crystal & space group & system & observed & theory & remark & result \\
\hline
Er$_2$Pt on InGaAs$_2$(001) & - & - & - & DFT (r2SCAN) & - & interface energy -1.42 J/m² \\
Ba2PtZn3Ge4 & P-4m2 & - & - & DFT (r2SCAN) & - & field gradient Vzz (Pt) 2.59 ×10²¹ V/m²; field gradient's asymmetry (Pt) 0.00 \\
tetragonal CuIn$_2$PSe$_2$ & I$\bar{4}$m2, tetragonal & - & - & HSE06+SOC & - & undoped Seebeck coefficient (600 K) -489 μV/K; undoped Seebeck coefficient (900 K) -319 μV/K \\
rhombohedral AlLaO$_3$ & R$\bar{3}$c, rhombohedral & Hf–Hf complex (Hf$_\text{Al}$–Hf$_\text{Al}$) & - & PBE0 & the host may rearrange around Hf_Al–Hf_Al(0); the host may rearrange around Hf_Al–Hf_Al(-1) & transition level above valence band (0/-1) 5.77 eV \\
tetragonal CaIr$_4$Mg$_8$ & I4/mmm, tetragonal & - & - & DFT (r2SCAN) & - & quadrupole coupling size (Ir) 871 MHz; highest NQR line (Ir) 436 MHz \\
rhombohedral Fe$_9$LaSc$_2$ & R$\bar{3}$m, rhombohedral & - & - & r2SCAN+SOC & - & magnetic anisotropy constant -0.67 MJ/m³; magnetic anisotropy energy -0.084 meV per magnetic atom \\
Rh2MnSb & I4/mmm & - & - & DFT (r2SCAN) & - & lowest plasmon 16.68 eV; width of hyperbolic range 0.00 eV \\
trigonal O$_2$S$_2$SrYbZn$_2$ & P3m1, trigonal & - & - & DFT (r2SCAN) & - & electrons per atom (filled shells, Yb 4f) 13.8 \\
BaNiIrSi2 & I-4m2 & - & - & DFT (r2SCAN) & - & field gradient's asymmetry (Si) 0.54 \\
TaAu3Po4 & P-43m & 197Au Mössbauer spectrum & - & r2SCAN+rVV10 & - & quadrupole splitting (Au) -1.34 mm/s; field gradient Vzz (Au) -12.7 ×10²¹ V/m²; field gradient's asymmetry (Au) 0.00 \\
tetragonal PtZnZr$_6$ & I4/mmm, tetragonal & - & - & DFT (r2SCAN) & - & field gradient Vzz (Pt) -6.16 ×10²¹ V/m²; field gradient's asymmetry (Pt) 0.00 \\
orthorhombic AuGa$_4$NiY$_2$ & Amm2, orthorhombic & Mössbauer hyperfine parameters of 197Au & - & DFT (r2SCAN) & - & quadrupole splitting (Au) 1.22 mm/s; field gradient Vzz (Au) 11.5 ×10²¹ V/m²; field gradient's asymmetry (Au) 0.15 \\
cubic BAs(111)B on hexagonal MoTe$_2$(0001) & - & - & - & r2SCAN+rVV10 & - & interface dipole 0.63 eV \\
KBH4 & P42/nmc & interstitial B & - & hybrid DFT (HSE06) & further charges may be stable & transition level above valence band (+3/+1) 1.26 eV; transition level below conduction band (+3/+1) 6.14 eV; transition level above valence band (+1/0) 4.24 eV; transition level below conduction band (+1/0) 3.16 eV; transition level above valence band (0/-1) 4.85 eV; transition level below conduction band (0/-1) 2.56 eV \\
CuICl & P-1 & - & - & r2SCAN+rVV10 shifted to the HSE06 gap & - & direct absorption at 589 nm 32 per μm \\
orthorhombic BeSiN2 & Pna21 & - & - & DFT (r2SCAN) & signs depend on the cell's orientation & Pockels coefficient (r13) -0.30 pm/V; Pockels coefficient (r23) -0.27 pm/V; Pockels coefficient (r51) -0.11 pm/V; Pockels coefficient (r42) -0.11 pm/V \\
MgCu2 & Fd-3m & - & shear modulus = 36 GPa (Voigt average from measured stiffnesses), C11 = 125 GPa, C12 = 71.7 GPa & LAK & - & isotropic shear modulus 37.7 GPa; isotropic Young's modulus 99.3 GPa; isotropic Poisson's ratio 0.315; elastic constant C11 128 GPa; elastic constant C12 70.4 GPa; elastic constant C13 70.4 GPa \\
tetragonal AgHfPt & P4/nmm, tetragonal & - & - & DFT (r2SCAN) & - & field gradient Vzz (Hf) 6.45 ×10²¹ V/m²; quadrupole coupling size (Hf) 526 MHz; highest NQR line (Hf) 113 MHz; field gradient Vzz (Pt) -20.5 ×10²¹ V/m²; field gradient's asymmetry (Pt) 0.00 \\
hexagonal Ge$_2$In$_3$La$_3$Pt & P$\bar{6}$2m, hexagonal & - & - & DFT (r2SCAN) & - & field gradient Vzz (Pt) -0.01 ×10²¹ V/m² \\
tetragonal Ga$_7$Ir$_2$Sc & I4/mmm, tetragonal & - & - & DFT (r2SCAN) & - & quadrupole coupling size (Ir) 141 MHz; highest NQR line (Ir) 70.3 MHz \\
monoclinic AgLi$_3$Np$_2$Se$_6$ & C2/m, monoclinic & - & - & DFT (r2SCAN) & - & cohesive energy 4.02 eV/atom; density 6.47 g/cm³ \\
CsHgIBr2 & P21/m & - & - & r2SCAN+rVV10 & - & field gradient Vzz (Hg) 46.6 ×10²¹ V/m²; field gradient's asymmetry (Hg) 0.46 \\
orthorhombic O$_3$SeZn & Pnma, orthorhombic & substitutional Al impurity at the Zn site, in the growth limit that most favours this defect & - & r2SCAN with HSE06 band edges & further charges may be stable & formation energy with Fermi level at valence band top (charge +1) -0.84 eV \\
cubic Ba$_2$GdO$_6$Pu & Fm$\bar{3}$m, cubic & - & - & DFT (r2SCAN) & - & nearest neighbours (Pu–O) 2.13 Å; nearest neighbours (Gd–O) 2.25 Å; nearest neighbours (Ba–O) 3.10 Å \\
BaCo$_{0.75}$Mg$_{0.25}$F$_4$ & Cc, monoclinic & random solid solution & - & r2SCAN+U & - & mixing energy 0.4 meV/atom; interaction parameter 0.014 eV per shared site; net spin moment 0.00 μB/atom; density 4.92 g/cm³; volume above Vegard's law 0.0 % \\
amorphous Ti$_{0.7}$Al$_{0.3}$O$_{1.85}$/Si interface & - & - & - & DFT (r2SCAN) & a learned potential made the glass; this method failed its lab check & insulator density 3.023 g/cm³; insulator's optical permittivity 3.773 \\
monoclinic ClGdO$_4$W & C2/m, monoclinic & - & - & DFT (r2SCAN) & - & rms displacement along one axis at 298 K (Gd) 0.086 Å; rms displacement along one axis at 298 K (W) 0.086 Å; rms displacement along one axis at 298 K (O) 0.125 Å; rms displacement along one axis at 298 K (Cl) 0.143 Å \\
tetragonal AlAuSr & P4/nmm, tetragonal & - & - & DFT (r2SCAN) & - & field gradient Vzz (Au) 2.51 ×10²¹ V/m²; field gradient's asymmetry (Au) 0.00 \\
cubic Laves phase YNi$_2$(111) on hexagonal MoS$_2$(0001) & - & - & - & r2SCAN+rVV10 & this method failed a lab check: work of separation & work of separation 1.53 J/m² \\
monoclinic LaTaO4 & P21/c & La on Ta's site, in the growth that favours it most & - & r2SCAN with HSE06 band edges & further charges may be stable & formation energy with Fermi level in mid gap 1.61 eV \\
yavapaiite-type BaGeO$_8$P$_2$ & - & Ba self-interstitial, in the growth limit that most favours this defect & - & r2SCAN with HSE06 band edges & further charges may be stable & formation energy with Fermi level in mid gap 3.60 eV \\
tetragonal CeYCu$_{2}$O$_{2}$Se$_{2}$ & P4mm & - & - & DFT (r2SCAN) & - & other spins edge below the valence band top 1.02 eV; other spins edge above the conduction band bottom 0.37 eV \\